Compound & Case & Method & Remark & Harmonic wavenumber [cm-1] \\
\hline
amorphous SiO2 with 4.1 OH per nm² & band of the C-C stretch of CH3 bonded to C (mixed with the C-C stretch of CH2 bonded to C and Si; one mode per cell) at the reacting site after the step O-H* + Si(nPr)(OMe)3 → O-Si(nPr)(OMe)2* + MeOH, 1.5 nm² cell & rev-vdW-DF2 & such values missed their lab check in r2SCAN+rVV10; one small patch, and a learned potential made the glass; the product may have lower forms & 1023 \\